Relaxed structures from a DFT study of a C vacancy near the interface of nitrided SiO2 on the polar faces of 4H-SiC

They can include metastable forms and reference structures, such as a clean host or a free molecule. Learned potentials proposed many of the starting structures, and made any amorphous part.

A periodic cell (C82H3N13O62Si122, charge +1, net moment 1 μB), relaxed in HSE06:
282
Lattice="11.0972 0 0 -0.4268 11.089 0 -0.4669 -0.38 26.8402" pbc="T T T"
C 7.985 0.694 0.563
C 2.024 2.059 0.732
C 3.281 7.289 0.716
C 0.198 7.938 0.699
C 10.122 2.937 0.825
C 6.331 6.511 0.772
C 1.204 5.055 0.895
N 8.362 8.78 0.922
N 5.395 9.561 0.904
N 10.535 10.964 0.928
N 4.995 1.37 0.959
N 7.084 3.601 1.004
N 4.183 4.278 1.008
N 9.235 5.818 1.042
N 2.438 10.243 0.975
Si 9.721 1.129 1.332
Si 5.018 7.848 1.312
Si 10.036 9.281 1.318
Si 7.093 10.002 1.281
Si 1.568 0.32 1.38
Si 6.672 1.894 1.372
Si 3.75 2.583 1.392
Si 0.757 3.327 1.45
Si 8.035 7.071 1.432
Si 1.981 8.544 1.357
Si 4.127 10.751 1.393
Si 8.764 4.13 1.458
Si 5.831 4.772 1.461
Si 2.936 5.512 1.451
Si -0.174 6.244 1.49
C 9.668 1.127 3.238
C 4.978 7.766 3.228
C 10.11 9.231 3.233
C 7.112 10.023 3.212
C 1.563 0.373 3.273
C 6.695 1.848 3.267
C 3.698 2.584 3.288
C 0.732 3.326 3.318
C 8.815 4.08 3.326
C 5.84 4.823 3.328
C 2.867 5.559 3.321
C -0.136 6.282 3.343
C 7.961 7.051 3.307
C 1.976 8.49 3.255
C 4.125 10.726 3.28
Si 6.259 0.133 3.9
Si 3.271 0.862 3.913
Si 0.284 1.597 3.903
Si 8.389 2.344 3.908
Si 5.412 3.082 3.918
Si 2.439 3.823 3.934
Si 10.53 4.553 3.938
Si 7.54 5.322 3.941
Si 4.567 6.057 3.927
Si 1.574 6.78 3.927
Si 9.671 7.531 3.923
Si 6.68 8.292 3.882
Si 3.693 8.998 3.885
Si 0.705 9.732 3.89
Si 8.82 10.479 3.862
C 6.251 0.13 5.805
C 3.269 0.865 5.811
C 0.278 1.597 5.798
C 8.387 2.341 5.803
C 5.412 3.086 5.81
C 2.428 3.827 5.821
C 10.526 4.558 5.82
C 7.534 5.316 5.823
C 4.559 6.057 5.818
C 1.566 6.782 5.82
C 9.663 7.528 5.811
C 6.669 8.275 5.794
C 3.688 8.996 5.798
C 0.704 9.727 5.792
C 8.81 10.471 5.772
Si 1.56 0.36 6.409
Si 9.664 1.1 6.401
Si 6.682 1.851 6.431
Si 3.708 2.591 6.425
Si 0.714 3.325 6.416
Si 8.808 4.074 6.414
Si 5.83 4.817 6.435
Si 2.855 5.557 6.43
Si -0.153 6.294 6.415
Si 7.951 7.042 6.429
Si 4.969 7.777 6.436
Si 1.984 8.505 6.432
Si 10.091 9.25 6.416
Si 7.101 9.991 6.42
Si 4.117 10.72 6.43
C 1.56 0.353 8.297
C 9.659 1.094 8.283
C 6.674 1.852 8.327
C 3.711 2.593 8.309
C 0.71 3.326 8.302
C 8.797 4.078 8.289
C 5.821 4.816 8.33
C 2.853 5.557 8.319
C -0.165 6.297 8.295
C 7.946 7.036 8.327
C 4.959 7.771 8.339
C 1.974 8.502 8.341
C 10.086 9.252 8.315
C 7.091 9.986 8.32
C 4.109 10.715 8.339
Si -0.147 -0.112 8.931
Si 7.955 0.62 8.943
Si 2.011 2.071 8.889
Si 10.063 2.828 8.865
Si 7.1 3.583 8.945
Si 1.134 5.085 8.888
Si 9.233 5.794 8.93
Si 0.254 8.011 8.94
Si 8.375 8.764 8.94
Si 4.968 1.352 8.962
Si 4.12 4.316 8.958
Si 6.237 6.541 8.965
Si 3.257 7.275 8.974
Si 5.388 9.486 8.973
Si 2.402 10.223 8.967
C 10.055 2.827 10.716
C -0.14 -0.102 10.837
C 7.955 0.624 10.844
C 2.022 2.059 10.752
C 7.103 3.588 10.842
C 1.134 5.096 10.752
C 9.231 5.791 10.832
C 8.371 8.773 10.835
C 4.955 1.34 10.87
C 4.12 4.318 10.871
C 6.227 6.547 10.872
C 3.232 7.273 10.919
C 0.231 8.005 10.858
C 5.374 9.473 10.886
C 2.385 10.205 10.91
Si 0.702 3.321 11.137
Si 9.676 1.137 11.431
Si 8.832 4.053 11.431
Si 7.954 7.042 11.437
Si 1.919 8.483 11.441
Si 10.066 9.28 11.449
Si 1.557 0.397 11.489
Si 6.667 1.862 11.455
Si 3.677 2.588 11.476
Si 5.837 4.816 11.494
Si 2.814 5.521 11.482
Si -0.163 6.254 11.466
Si 7.084 9.993 11.47
Si 4.105 10.696 11.522
Si 4.942 7.758 11.558
C 0.713 3.31 12.864
O 1.666 8.425 13.239
C 9.703 1.165 13.328
C 6.662 1.882 13.324
C 8.88 4.043 13.347
C 7.985 7.053 13.299
C 3.66 2.612 13.393
C 5.886 4.827 13.412
C 2.806 5.515 13.41
C -0.163 6.234 13.421
C 10.068 9.312 13.354
C 7.079 10 13.36
C 4.104 10.702 13.424
C 1.586 0.391 13.465
C 4.944 7.705 13.492
Si 0.328 1.822 13.885
Si 8.385 2.357 13.921
Si 2.178 3.721 13.89
Si -0.408 4.35 13.889
Si 7.656 5.329 13.928
Si 9.652 7.582 13.941
Si 8.765 10.56 13.945
Si 6.242 0.167 13.984
Si 3.319 0.887 14.036
Si 5.404 3.126 14.009
Si 6.701 8.25 14.007
Si 0.636 9.763 13.995
Si 4.539 5.952 14.08
Si 1.503 6.633 14.06
Si 4.04 9.078 14.434
C 0.704 3.28 15.181
O 8.004 5.466 15.529
H 6.767 8.222 15.484
O 8.393 2.211 15.557
N 9.545 7.799 15.65
O 8.538 10.753 15.575
N 6.302 0.445 15.721
O 3.63 0.958 15.661
O 4.515 5.676 15.716
N 0.796 9.408 15.671
N 5.354 3.117 15.766
N 1.679 6.82 15.772
Si 2.271 8.482 16.029
Si 7.931 0.784 16.203
Si 5.049 1.486 16.32
H 0.681 3.253 16.268
Si 9.038 6.337 16.414
O 10.427 5.48 16.643
Si -0.538 8.792 16.641
Si 5.025 4.512 16.757
Si 0.674 6.285 17.131
O 2.769 8.574 17.55
O 6.168 5.209 17.679
O 8.293 6.777 17.741
O 0.134 7.721 17.654
O 7.975 0.914 17.774
O 9.933 9.763 17.757
O 4.907 1.54 17.928
O 3.96 3.965 17.882
O 1.213 5.664 18.543
Si 6.938 6.362 18.51
O 6.041 7.699 18.663
Si 4.02 2.614 18.791
O 0.267 0.736 18.886
O 2.531 2.033 18.981
Si 2.532 8.908 19.131
O 2.056 10.449 19.169
Si 10.075 10.482 19.2
Si 7.684 0.38 19.262
O 6.061 10.374 19.259
Si 1.749 0.759 19.546
Si 5.578 8.875 19.679
O 8.598 10.729 19.721
O 3.979 8.83 19.817
O 7.504 5.811 19.907
O 1.524 7.866 19.866
Si 0.748 6.419 19.96
O 7.516 1.71 20.148
O 10.208 6.222 20.075
O 4.661 2.801 20.246
O -0.309 9.808 20.529
Si 8.873 5.521 20.727
O 8.99 3.894 20.838
O 6.199 8.51 21.111
O 1.536 0.802 21.16
Si 7.99 2.712 21.339
O 1.258 5.796 21.365
Si 5.188 2.613 21.761
Si 0.264 10.655 21.819
O 6.61 3.381 21.88
O 7.628 10.45 22.145
O 5.496 1.073 22.169
O 8.615 6.12 22.194
O 8.712 1.855 22.508
Si 6.633 9.23 22.475
O 10.559 0.05 22.725
O 4.066 3.11 22.788
O 1.278 9.891 22.823
Si 9.01 0.338 22.996
Si 1.342 5.821 22.98
O 5.356 9.814 23.263
O 1.905 4.391 23.439
O 7.384 8.16 23.372
Si 5.312 0.236 23.542
Si 7.768 6.611 23.461
O 2.371 6.955 23.477
O 6.43 5.726 23.683
O -0.047 6.098 23.749
O 3.747 0.223 23.854
Si 3.218 3.683 24.025
Si 2.061 10.369 24.168
O 8.651 0.024 24.561
O 4.613 7.336 24.715
O 6.16 0.856 24.795
O 4.214 4.711 24.778
Si 5.321 5.882 24.84
O 8.679 6.558 24.773
Si 3.019 7.548 24.821
O 2.598 9.082 24.959
O 1.539 0.163 25.122
O 2.635 2.586 25.066
Si 10.152 6.051 25.096
O -0.048 2.175 25.235
O 8.28 2.362 25.372
Si 7.622 0.857 25.519
O 9.975 4.479 25.489
Si 1.436 1.677 25.688
Si 9.737 2.918 25.845
O 2.552 6.729 26.15
O -0.288 7.135 26.146
O 6.124 5.872 26.235
H 0.776 4.679 26.646

A periodic cell (C82H3N13O62Si122), relaxed in HSE06:
282
Lattice="11.0972 0 0 -0.4268 11.089 0 -0.4669 -0.38 26.8402" pbc="T T T"
C 7.997 0.702 0.559
C 2.038 2.063 0.732
C 3.296 7.295 0.71
C 0.212 7.947 0.7
C 10.136 2.941 0.822
C 6.343 6.519 0.769
N 5.017 1.379 0.949
C 1.223 5.061 0.885
N 8.384 8.787 0.913
N 5.417 9.567 0.894
N 10.554 10.971 0.922
N 7.106 3.61 0.997
N 4.204 4.287 0.997
N 9.258 5.825 1.033
N 2.46 10.251 0.965
Si 9.739 1.134 1.328
Si 5.036 7.856 1.308
Si 10.056 9.289 1.32
Si 7.115 10.008 1.277
Si 1.587 0.325 1.38
Si 6.693 1.904 1.371
Si 3.77 2.591 1.383
Si 0.773 3.334 1.445
Si 2.955 5.519 1.444
Si 8.056 7.077 1.424
Si 2.001 8.552 1.353
Si 4.15 10.76 1.386
Si 8.785 4.138 1.458
Si 5.853 4.779 1.459
Si -0.151 6.251 1.49
C 9.695 1.133 3.23
C 5.005 7.774 3.217
C 2.003 8.498 3.246
C 10.138 9.239 3.228
C 7.143 10.03 3.202
C 1.589 0.38 3.266
C 6.724 1.857 3.258
C 3.724 2.592 3.274
C 0.756 3.336 3.309
C 8.844 4.089 3.321
C 5.868 4.829 3.32
C 2.893 5.566 3.31
C -0.108 6.289 3.338
C 7.991 7.057 3.296
C 4.155 10.734 3.268
Si 6.291 0.141 3.891
Si 3.299 0.871 3.904
Si 0.311 1.606 3.898
Si 8.421 2.353 3.905
Si 5.439 3.089 3.91
Si 2.465 3.83 3.924
Si 10.56 4.564 3.942
Si 7.569 5.329 3.938
Si 4.594 6.063 3.918
Si 1.602 6.788 3.923
Si 9.702 7.539 3.923
Si 6.712 8.299 3.873
Si 3.721 9.007 3.877
Si 0.733 9.739 3.888
Si 8.853 10.485 3.863
C 6.296 0.137 5.787
C 3.304 0.873 5.793
C 0.312 1.609 5.786
C 8.429 2.351 5.794
C 5.446 3.091 5.795
C 2.459 3.833 5.803
C 10.565 4.574 5.821
C 7.571 5.324 5.815
C 4.593 6.061 5.801
C 1.602 6.792 5.809
C 9.705 7.537 5.808
C 6.712 8.282 5.776
C 3.726 9.004 5.779
C 0.742 9.736 5.783
C 8.857 10.476 5.77
Si 1.593 0.372 6.399
Si 9.706 1.108 6.402
Si 6.724 1.859 6.418
Si 3.739 2.6 6.413
Si 0.749 3.335 6.418
Si 8.848 4.085 6.416
Si 5.864 4.821 6.424
Si 2.888 5.56 6.417
Si -0.11 6.311 6.431
Si 7.995 7.05 6.424
Si 5.012 7.783 6.415
Si 2.023 8.514 6.427
Si 10.14 9.253 6.431
Si 7.148 9.996 6.411
Si 4.16 10.73 6.409
C 1.595 0.366 8.273
C 9.707 1.099 8.28
C 6.726 1.863 8.303
C 3.743 2.605 8.29
C 0.749 3.336 8.299
C 8.844 4.091 8.287
C 5.859 4.816 8.309
C 2.888 5.558 8.29
C -0.109 6.321 8.316
C 8.002 7.043 8.312
C 5.016 7.775 8.299
C 2.033 8.515 8.32
C 10.15 9.25 8.334
C 7.151 9.99 8.303
C 4.165 10.732 8.298
Si -0.1 -0.11 8.944
Si 8.002 0.626 8.934
Si 5.015 1.375 8.925
Si 2.047 2.074 8.889
Si 10.105 2.834 8.87
Si 7.145 3.593 8.934
Si 4.152 4.328 8.949
Si 1.177 5.093 8.9
Si 9.289 5.808 8.941
Si 6.293 6.54 8.931
Si 3.312 7.274 8.936
Si 8.435 8.766 8.947
Si 5.44 9.493 8.933
Si 2.453 10.247 8.93
Si 0.346 8.029 9.004
C 10.09 2.826 10.717
C 7.998 0.628 10.83
C 5.013 1.393 10.811
C 2.049 2.057 10.752
C 7.149 3.6 10.826
C 1.171 5.1 10.764
C 9.296 5.805 10.84
C 6.305 6.526 10.816
C 3.329 7.247 10.817
C 8.44 8.766 10.839
C 5.43 9.48 10.829
C 2.463 10.273 10.81
C -0.097 -0.111 10.851
C 4.142 4.331 10.86
C 0.386 8.036 10.969
Si 0.737 3.323 11.147
Si 9.717 1.131 11.438
Si 6.712 1.876 11.434
Si 8.873 4.061 11.435
Si 8.001 7.035 11.434
Si 7.132 9.991 11.448
Si 4.168 10.763 11.417
Si 1.604 0.37 11.5
Si 3.703 2.601 11.458
Si 5.864 4.815 11.469
Si 2.842 5.557 11.488
Si -0.1 6.276 11.515
Si 5.023 7.724 11.45
Si 2.198 8.563 11.544
Si 10.145 9.265 11.501
C 0.719 3.285 12.872
C 9.715 1.143 13.338
C 6.668 1.875 13.303
C 7.952 7.032 13.299
C 7.086 9.997 13.333
C 4.142 10.739 13.295
C 3.654 2.608 13.37
C 8.872 4.022 13.351
C 5.864 4.819 13.381
C 2.762 5.572 13.436
C 4.965 7.697 13.358
C 10.045 9.267 13.401
C 1.593 0.301 13.499
C -0.209 6.19 13.454
Si 3.607 8.966 13.585
Si 6.237 0.152 13.931
Si 0.353 1.782 13.898
Si 8.387 2.334 13.918
Si 2.177 3.742 13.89
Si -0.414 4.324 13.897
Si 7.62 5.303 13.912
Si 8.769 10.534 13.948
Si 3.319 0.856 13.992
Si 5.395 3.115 13.981
Si 4.515 5.972 14.042
Si 9.611 7.537 13.967
Si 6.659 8.254 13.954
Si 1.398 6.74 14.169
Si 0.609 9.593 14.158
C 0.709 3.26 15.185
O 3.142 8.857 15.161
H 6.656 8.249 15.435
O 7.892 5.407 15.53
O 3.632 0.938 15.612
O 8.374 2.169 15.557
O 8.525 10.714 15.583
N 6.28 0.402 15.678
N 5.348 3.097 15.743
O 4.525 5.673 15.684
N 9.449 7.715 15.685
N 1.524 6.721 15.923
N 0.598 9.423 15.91
Si 7.9 0.739 16.185
Si 1.995 8.392 16.213
Si 5.037 1.457 16.278
H 0.693 3.231 16.273
Si 8.925 6.257 16.432
Si 4.978 4.488 16.724
O 10.281 5.374 16.73
Si 10.365 8.717 16.762
Si 0.515 6.194 17.228
O 6.072 5.163 17.727
O 2.63 8.478 17.68
O 7.9 0.856 17.762
O 3.882 3.916 17.819
O 8.182 6.723 17.755
O -0.05 7.627 17.77
O 4.879 1.509 17.893
O 9.643 9.613 17.898
Si 6.839 6.326 18.538
O 1.091 5.593 18.636
Si 3.954 2.569 18.732
O 5.953 7.67 18.695
O 0.242 0.599 18.784
O 2.47 1.963 18.905
Si 2.462 8.845 19.242
Si 9.963 10.449 19.238
Si 7.6 0.392 19.268
O 6.025 10.333 19.307
O 2.038 10.399 19.3
Si 1.688 0.709 19.511
Si 5.517 8.839 19.724
O 8.983 -0.192 19.82
O 3.923 8.775 19.906
O 7.406 5.806 19.951
Si 0.651 6.38 20.025
O 1.437 7.821 19.983
O 7.358 1.742 20.114
O 10.112 6.218 20.142
O 4.554 2.764 20.212
O -0.408 9.801 20.573
Si 8.777 5.508 20.76
O 8.893 3.88 20.851
O 1.405 0.849 21.113
O 6.159 8.468 21.15
Si 7.87 2.707 21.32
O 1.172 5.714 21.408
Si 5.086 2.609 21.727
Si 0.191 10.691 21.817
O 6.498 3.394 21.861
O 5.422 1.083 22.173
O 8.553 6.101 22.236
O 7.603 10.394 22.164
O 8.582 1.829 22.482
Si 6.585 9.201 22.507
O 10.51 0.099 22.747
O 3.959 3.125 22.745
O 1.24 9.945 22.803
Si 8.949 0.334 22.988
Si 1.278 5.8 23.011
O 5.317 9.827 23.276
O 7.31 8.136 23.433
O 1.82 4.383 23.528
Si 7.718 6.592 23.504
O 2.33 6.93 23.47
Si 5.278 0.251 23.553
O 6.393 5.685 23.698
O -0.107 6.13 23.762
O 3.717 0.23 23.885
Si 3.167 3.672 24.03
Si 2.025 10.375 24.162
O 8.613 0.023 24.558
O 4.581 7.319 24.686
O 6.14 0.878 24.794
O 4.179 4.688 24.775
Si 5.28 5.863 24.842
O 8.631 6.546 24.817
Si 2.988 7.538 24.802
O 2.557 9.069 24.924
O 1.505 0.147 25.138
O 2.634 2.552 25.068
Si 10.116 6.057 25.119
O -0.05 2.176 25.234
O 8.279 2.366 25.369
Si 7.605 0.869 25.52
O 9.971 4.478 25.49
Si 1.425 1.665 25.696
Si 9.736 2.918 25.846
O 2.545 6.732 26.146
O -0.299 7.144 26.149
O 6.094 5.871 26.229
H 0.792 4.687 26.636

A periodic cell (C82H3N13O62Si122), relaxed in HSE06:
282
Lattice="11.0972 0 0 -0.4268 11.089 0 -0.4669 -0.38 26.8402" pbc="T T T"
C 7.996 0.714 0.556
C 2.033 2.083 0.733
C 3.288 7.311 0.728
C 0.203 7.966 0.713
C 10.13 2.959 0.825
C 6.339 6.534 0.781
C 1.214 5.081 0.894
N 8.375 8.804 0.922
N 5.407 9.584 0.903
N 10.546 10.988 0.928
N 5.007 1.395 0.955
N 7.096 3.628 1.003
N 4.195 4.304 1.008
N 9.248 5.845 1.044
N 2.45 10.268 0.976
Si 9.73 1.152 1.331
Si 5.028 7.872 1.318
Si 10.046 9.307 1.329
Si 7.106 10.025 1.282
Si 1.579 0.344 1.383
Si 6.686 1.919 1.368
Si 3.761 2.608 1.391
Si 0.766 3.352 1.449
Si 8.046 7.096 1.436
Si 1.991 8.57 1.364
Si 4.14 10.776 1.393
Si 8.776 4.155 1.461
Si 5.843 4.796 1.468
Si 2.946 5.536 1.457
Si -0.161 6.27 1.499
C 9.682 1.152 3.234
C 4.993 7.791 3.228
C 10.124 9.258 3.238
C 7.129 10.047 3.209
C 1.577 0.399 3.272
C 6.712 1.874 3.261
C 3.712 2.61 3.284
C 0.746 3.354 3.315
C 8.831 4.107 3.326
C 5.855 4.847 3.33
C 2.881 5.583 3.323
C -0.121 6.307 3.348
C 7.977 7.076 3.308
C 1.99 8.516 3.258
C 4.142 10.751 3.276
Si 6.278 0.159 3.896
Si 3.286 0.888 3.91
Si 0.297 1.625 3.901
Si 8.406 2.371 3.909
Si 5.427 3.106 3.918
Si 2.453 3.848 3.935
Si 10.546 4.58 3.945
Si 7.556 5.347 3.946
Si 4.582 6.081 3.931
Si 1.589 6.805 3.933
Si 9.687 7.557 3.93
Si 6.697 8.317 3.886
Si 3.709 9.024 3.887
Si 0.72 9.758 3.894
Si 8.836 10.505 3.867
C 6.277 0.157 5.793
C 3.288 0.892 5.801
C 0.295 1.628 5.79
C 8.41 2.37 5.8
C 5.431 3.111 5.805
C 2.446 3.854 5.818
C 10.546 4.589 5.822
C 7.554 5.342 5.823
C 4.577 6.081 5.816
C 1.585 6.809 5.821
C 9.684 7.555 5.815
C 6.69 8.299 5.794
C 3.709 9.021 5.792
C 0.724 9.754 5.79
C 8.833 10.496 5.772
Si 1.576 0.392 6.401
Si 9.686 1.127 6.404
Si 6.706 1.878 6.428
Si 3.727 2.618 6.423
Si 0.732 3.354 6.421
Si 8.83 4.103 6.421
Si 5.85 4.841 6.439
Si 2.874 5.583 6.436
Si -0.131 6.323 6.428
Si 7.973 7.066 6.437
Si 4.989 7.801 6.438
Si 2.005 8.532 6.435
Si 10.114 9.275 6.425
Si 7.124 10.016 6.42
Si 4.144 10.749 6.417
C 1.576 0.39 8.274
C 9.684 1.12 8.281
C 6.705 1.88 8.316
C 3.731 2.621 8.299
C 0.731 3.357 8.3
C 8.824 4.109 8.293
C 5.844 4.839 8.326
C 2.874 5.584 8.318
C -0.136 6.33 8.306
C 7.974 7.059 8.33
C 4.982 7.793 8.334
C 2.003 8.536 8.335
C 10.114 9.276 8.32
C 7.119 10.009 8.313
C 4.145 10.748 8.307
Si -0.121 -0.086 8.936
Si 7.981 0.643 8.941
Si 4.997 1.383 8.945
Si 2.031 2.1 8.887
Si 10.086 2.854 8.872
Si 7.128 3.609 8.947
Si 1.159 5.113 8.904
Si 8.403 8.786 8.948
Si 2.434 10.277 8.93
Si 4.141 4.342 8.962
Si 9.265 5.823 8.951
Si 6.263 6.563 8.966
Si 3.278 7.301 8.981
Si 0.289 8.042 8.962
Si 5.412 9.511 8.961
C 2.04 2.088 10.745
C 10.075 2.846 10.717
C -0.115 -0.083 10.839
C 7.979 0.64 10.835
C 4.991 1.376 10.836
C 7.136 3.611 10.838
C 1.161 5.118 10.762
C 8.401 8.788 10.836
C 2.429 10.29 10.817
C 4.141 4.341 10.864
C 9.277 5.821 10.854
C 6.256 6.561 10.864
C 3.247 7.302 10.918
C 0.286 8.044 10.887
C 5.399 9.492 10.862
Si 0.722 3.345 11.145
Si 9.698 1.153 11.436
Si 6.694 1.882 11.445
Si 8.863 4.078 11.448
Si 1.985 8.598 11.403
Si 1.581 0.425 11.493
Si 3.703 2.604 11.466
Si 5.857 4.829 11.49
Si 2.831 5.534 11.521
Si -0.103 6.286 11.521
Si 7.98 7.056 11.451
Si 4.962 7.769 11.538
Si 10.097 9.295 11.467
Si 7.106 10.005 11.461
Si 4.136 10.737 11.485
C 0.719 3.311 12.866
O 1.962 8.941 13.101
C 9.711 1.161 13.329
C 6.672 1.873 13.31
C 7.988 7.056 13.312
C 7.092 9.996 13.344
C 3.688 2.572 13.369
C 8.899 4.049 13.362
C 5.9 4.818 13.394
C 2.845 5.391 13.424
C 10.106 9.296 13.366
C 4.11 10.678 13.377
C 1.573 0.43 13.496
C -0.09 6.246 13.459
C 4.899 7.705 13.461
Si 0.331 1.835 13.892
Si 8.395 2.354 13.918
Si 2.209 3.672 13.874
Si -0.371 4.373 13.899
Si 7.648 5.323 13.927
Si 8.787 10.544 13.941
Si 6.233 0.147 13.95
Si 3.334 0.865 14.016
Si 5.412 3.115 13.992
Si 9.692 7.552 13.965
Si 6.67 8.256 13.988
Si 0.683 9.775 14.011
Si 4.538 5.927 14.06
Si 3.611 8.937 14.142
Si 1.631 6.504 14.292
C 0.727 3.27 15.179
O 7.891 5.448 15.541
H 6.7 8.264 15.467
O 3.635 0.956 15.64
O 8.383 2.191 15.552
N 0.802 9.192 15.639
O 8.541 10.734 15.568
N 6.296 0.407 15.691
O 4.558 5.673 15.705
N 9.519 7.709 15.672
N 5.361 3.1 15.751
Si 2.215 8.097 15.92
N 1.614 6.383 16.033
Si 7.923 0.757 16.178
Si 5.053 1.462 16.293
H 0.716 3.231 16.266
Si 8.938 6.285 16.447
Si 5.003 4.486 16.746
Si -0.506 8.644 16.655
O 10.221 5.324 16.791
Si 0.524 6.04 17.281
O 2.746 8.379 17.453
O 6.105 5.157 17.742
O 8.17 6.799 17.741
O 0.04 7.544 17.714
O 10 9.689 17.734
O 7.957 0.885 17.751
O 3.908 3.913 17.839
O 4.918 1.515 17.905
Si 6.85 6.35 18.537
Si 3.976 2.559 18.74
O 1.036 5.464 18.719
O 5.927 7.666 18.686
O 0.177 0.705 18.918
O 2.501 1.928 18.886
Si 2.461 8.804 18.99
O 1.909 10.332 18.973
Si 7.655 0.32 19.222
O 5.996 10.359 19.219
Si 10.042 10.401 19.179
Si 1.71 0.66 19.451
Si 5.475 8.879 19.656
O 8.537 10.596 19.652
O 1.496 7.79 19.836
O 3.878 8.865 19.757
O 7.431 5.843 19.95
Si 0.662 6.388 20.024
O 7.511 1.64 20.133
O 4.568 2.748 20.223
O 10.117 6.272 20.163
O -0.356 9.752 20.536
Si 8.801 5.508 20.747
O 8.929 3.877 20.784
O 1.602 0.685 21.083
O 6.082 8.551 21.108
Si 7.944 2.688 21.293
O 1.185 5.797 21.435
Si 5.126 2.601 21.727
O 6.554 3.362 21.807
Si 0.254 10.623 21.786
O 7.626 10.434 22.126
O 5.448 1.074 22.176
O 8.573 6.015 22.255
O 8.658 1.861 22.493
Si 6.602 9.235 22.454
O 10.553 0.102 22.662
O 4.029 3.141 22.769
O 1.229 9.88 22.85
Si 8.998 0.347 22.962
Si 1.302 5.832 23.031
O 7.36 8.136 23.312
O 5.369 9.831 23.302
O 1.861 4.402 23.501
Si 7.734 6.593 23.479
O 2.354 6.957 23.502
Si 5.295 0.246 23.557
O 6.394 5.715 23.705
O -0.081 6.139 23.793
O 3.729 0.213 23.87
Si 3.198 3.691 24.028
Si 2.032 10.37 24.176
O 8.647 0.038 24.534
O 4.598 7.347 24.734
O 6.153 0.882 24.797
O 4.189 4.715 24.792
O 8.637 6.591 24.804
Si 3.003 7.559 24.837
Si 5.293 5.886 24.859
O 2.573 9.089 24.977
O 1.516 0.172 25.133
O 2.646 2.573 25.062
Si 10.111 6.081 25.127
O -0.041 2.209 25.236
O 8.287 2.373 25.367
Si 7.626 0.87 25.504
O 9.95 4.503 25.501
Si 1.435 1.689 25.692
Si 9.736 2.938 25.847
O 6.111 5.88 26.245
O 2.542 6.74 26.166
O -0.309 7.165 26.164
H 0.785 4.712 26.645
